* ZrCo₂P₂ (I4/mmm, #139): PBEsol+SOC net magnetization 0.2 μB per atom
* MgHfPd₂ (Fm3̄m, #225), (111) plane strained biaxially by +3%: r²SCAN lattice parameter a 6.553 angstrom, crystallographic density Dx 9.831 g/cm³, nearest-neighbor distance averaged over all atoms 2.724 angstrom, shortest Mg–X distance (X in the first shell) 2.716 angstrom, longest Mg bond length in the first coordination shell 2.877 angstrom, εzz (z normal to the (111) plane) -2.569 %
* Ba2ZnF6 (P-3m1): PET-MAD-S 1.6 (machine-learned potential) average volume per atom 14 Å³/atom
* Na₂Li₂CaP₂ (R3̄m, #166): r²SCAN+D3(BJ)-ATM (remark: without LO-TO splitting) top zone-centre optical mode 420 cm-1
* Cs₂KInBr₄ (P2/m, #10), under an applied pressure of 3 GPa: GGA-PBEsol average volume per atom 35 Å³/atom
* Ga₄N₂PAs (R3m, #160): GGA-PBEsol formation energy per atom -0.2 eV atom⁻¹
* Ga₃PBi₂ (P3m1, #156): GGA-PBEsol formation energy per atom 0.0 eV atom⁻¹
* L21 Fe2MnGa (Fm-3m): SevenNet-l3i5 (machine-learned potential) (remark: not the ground state; without LO-TO splitting) top zone-centre optical mode 264 cm-1